DFT results

Calculations on the reaction H(g) + F* → HF(g) (abstraction by a radical) at a surface C atom on (000-1) surface of 4H-SiC with H adsorbed on the remaining sites (a neighbouring C bears H, 0.98 nm² cell) with HSE06-D3(BJ)//r2SCAN+rVV10 (remark: its k-points omit Γ, so the gap may be too wide) yield a lowest unoccupied level of the slab (after the step, with any gaseous product gone, relative to vacuum) of -2.69 eV. With ωB97M-V/C-PCM//B3LYP-D4, we obtain for the aqueous cleavage of the Si-Si bond of SiH(OH)-Si on an edge of a ten-atom cage cut from silicon and capped with H, as on a (100) face (a cluster model of silicon) by OH⁻ (3 further explicit waters, etchant at 1 mol/L, an alternative to the lowest path found, direct path with no adduct) (remark: this method missed its lab check) a Gibbs energy barrier at 25 °C (largest rise from the reactants or any minimum reached first) of 57.9 kJ/mol.